First-principles data

gas-phase dissociative electron attachment e⁻ + VCl3(OtBu) → VCl2(OtBu) + Cl⁻
functional: PBE0-D3(BJ)//ωB97X-D3(BJ)
remark: not checked against measurements
thermochemical threshold at 0 K: -0.40 eV

porous organosilicate glass (SiCOH) with a CH3:Si ratio of 2:3 (Si27C18O45H54 model), reaction Si-O + H2S → Si-SH + H-O of one molecule with one Si-O bond, pre-reaction complex at a representative 1.61 Å Si–O bond, attacked Si coordinated by 4 O, leaving O by 2 Si at 149° to that bond
functional: r²SCAN+rVV10
remark: the glass is a bond-switching model
partial charge of the attacked silicon from Bader analysis: 3.26 e
net Bader charge on the departing O: -1.65 e
atoms-in-molecules (AIM) net charge of the molecule's sulfur: 0.04 e
q_Bader(transferred H): -0.02 e

AlN, lithium–titanium complex (LiAl–TiAl), charge +1, spin 1, about C1 symmetry, nucleus: N with 3 Al at 1.89 to 1.92 Å and 1 Li at 2.16 Å, with the most spin
functional: PBEsol on HSE06 geometries
remark: the ground state is unsure
isotropic ¹⁴N hfcc: 6.52 MHz
¹⁴N anisotropic hyperfine constant b (A∥ = a + 2b): 13.2 MHz
e²Qq/h (¹⁴N): 4.10 MHz
net spin within the atom's Voronoi cell: 0.581 electrons

beta-N4Si3, boron–titanium complex (BSi–TiSi), charge 0, spin 1/2, about Cs symmetry, nucleus: N with 3 Si at 1.74 to 1.75 Å, 2.82 Å from the atom with the most spin, mean of 2 alike
functional: HSE06
¹⁴N A-tensor eigenvalue of smallest magnitude: 1.16 MHz
intermediate-magnitude principal value of the ¹⁴N hyperfine tensor: 1.19 MHz
¹⁴N HFC tensor principal value of greatest magnitude: 15.3 MHz
core polarisation term of the ¹⁴N isotropic HFCC: -4.55 MHz

inward migration of H at the (0001) surface of ferromagnetic Co, inward hop of the weakest-bound adsorbed H (10.5 nm⁻², 5/cell) from its most stable surface site to the most stable site ≤2.15 Å under the surface, other adatoms remaining on top, no tunneling
functional: RPBE + harmonic transition-state theory on rescaled rev-vdW-DF2 geometries and vibrations
remark: not checked against measurements
log₁₀[k(200 °C)/s⁻¹]: 4.8
log₁₀[k(300 °C)/s⁻¹]: 6.3
log₁₀[k(400 °C)/s⁻¹]: 7.3

amorphous In-Ga mixed oxide with a molar In-to-Ga ratio of 1:2, Ga atom (bonded to 4 O at 1.81 to 1.86 Å), defect-free quenched configuration #7
functional: r2SCAN
remark: such values missed their lab check; a learned potential made the glass; the sign means little, as η is near 1
gallium-71 quadrupolar coupling C_Q: -11.5 MHz
EFG asymmetry parameter η: 0.99

amorphous Ga-Zn mixed oxide with a molar Ga-to-Zn ratio of 2:1, Zn atom (neighbours O at 1.88, 1.88 and 1.91 Å; nearest metal Ga at 2.75 Å; 1.91 Å from the defect) at an O vacancy (charge +1; the missing O was bonded to 2 Ga and 1 Zn; nearest metals Ga at 1.8 Å, Zn at 1.9 Å, Ga at 2.2 Å, Ga at 2.7 Å and Zn at 3.3 Å)
functional: LAK on r²SCAN geometries
remark: not checked against measurements; a learned potential made the glass; the isotropic part lacks core polarization; this form is never the stable one in HSE06
isotropic ⁶⁷Zn hyperfine coupling constant: 34.9 MHz
smallest-magnitude principal component of the zinc-67 hyperfine interaction: 24.9 MHz
principal ⁶⁷Zn HFCC (middle in magnitude): 27.0 MHz
largest-magnitude principal component of the zinc-67 hyperfine interaction: 52.8 MHz

amorphous In-Ga mixed oxide with a molar In-to-Ga ratio of 1:5, O atom (bonded to 3 Ga; 2.57 Å from the defect) at an O vacancy with two H 4.0 and 5.8 Å away (charge +2; as one H on metal and a hydroxyl; the missing O was bonded to 3 Ga; the metals nearest to the vacant site are Ga at 2.1 Å, Ga at 2.2 Å, Ga at 2.6 Å, Ga at 2.8 Å and Ga at 3.0 Å)
functional: LAK on r²SCAN geometries
remark: such values missed their lab check; a learned potential made the glass; includes a lasting rearrangement of the glass
¹⁷O C_Q: 4.97 MHz

sapphire (Al2O3), ruthenium interstitial (Ru_i), charge -1, spin 1/2, about C1 symmetry, nucleus: Al with 6 O at 1.86 to 2.05 Å, 2.88 Å from the atom with the most spin
functional: r²SCAN on HSE06 geometries
remark: this charge is never the stable one
aluminum-27 nuclear quadrupole coupling eQV_zz/h: -6.73 MHz
net spin within the atom's Voronoi cell: 0.014 electrons

the first transition state in the aqueous cleavage of the Al-P bond of AlCl2(H2O)-PH2 (a cluster model of AlP) by water, 3 further explicit waters, in pure water, hydrolysis; at this point: H transfer
functional: ωB97M-V/SMD//B3LYP-D4
Wiberg bond index (WBI) for the Al-P bond to the departing group: 0.71
intrinsic atomic orbital partial charge on the central aluminum atom: 1.05 e
q_IAO(leaving P): -0.06 e

α-quartz SiO2(10-10) with 7.6 vicinal silanols per nm², C atom (bonded to 3 H and Al; C-Al 1.95 Å) of intact adsorbed AlMe2Cl, coverage = 0.76/nm2
functional: PBEsol ΔSCF on r²SCAN+rVV10 geometries
remark: its lab check passed, but had no case like this
C 1s binding energy (referenced to the vacuum level of the adsorbate-free surface, calibrated to one measured line): 288.69 eV

CZr (Fm-3m, no. 225), nickel substitutional on zirconium (NiZr), chemical potentials bounded by the elemental phases or spontaneous vacancy formation, competing compounds not considered
functional: optB86b-vdW on r²SCAN geometries
remark: not checked against measurements
heat of solution of bulk nickel at the Zr-rich limit: 5.19 eV
heat of solution of bulk nickel at the C-rich limit: 4.01 eV

AsGa, copper–gallium complex (CuGa–GaAs), global-minimum configuration found for each charge state
functional: HSEsol
relaxation volume for q = -1, EF at the VBM: -1.7 Å3
relaxation volume (charge state -1, electron reservoir at the CBM): -19.3 Å3
min. slope of formation energy vs. (001) biaxial tensile strain across orientational variants of the defect, q = -1, EF = VBM: -16 meV/%
largest (most positive) strain derivative of the formation energy among defect orientations, (001) biaxial tension, charge state -1, Fermi level at the valence band maximum: 22 meV/%
minimum ∂E_form/∂ε over orientations, uniaxial tension along [110] with lateral relaxation, charge state -1, Fermi level at Ev: -70 meV/%
maximum strain derivative of the defect formation energy over orientations, uniaxial tension along [110], charge state -1, Fermi level at the VBM: 54 meV/%

Ir (Fm-3m, no. 225), kink in a ledge lying along [1-10] on the (110) surface plane, Ir atom with coordination number 10 (cutoff 3.25 Å) on the unreconstructed (15 17 -3) vicinal surface, kink spacing 8.1 Å, terrace width 10.2 Å
functional: PBEsol
z − z_bulk (z along the outward normal of the vicinal surface): 0.03 Å
average relative bond-length change Δd/d_bulk: -0.4 %
centre of gravity of the occupied d states referenced to the Fermi energy: -3.43 eV

CNTi2 (I4_1/amd, no. 141), vacancy-mediated migration of sodium, ordered alloy, substitutional on the Ti site, paired with a Ti vacancy
functional: PBEsol on r²SCAN geometries
remark: not checked against measurements
vacancy–solute binding energy, positive for attraction: -0.08 eV

Tb-substituted Pbca HfO2 (antipolar orthorhombic), Tb/(all cations) = 6.25%, compensating O vacancy site fraction = 1.56%, stress-free, Hf30Tb2O63 SQS supercell, one configuration
functional: HSE06 on r²SCAN+rVV10 geometries
remark: not checked against measurements; 4f levels left out
calculated bandgap (counting any defect levels): 5.5 eV